First-principles data

r²SCAN predicts that Heusler Ni₂MnSb(110) (Fm3̄m) has a surface energy of 1.03 J/m2.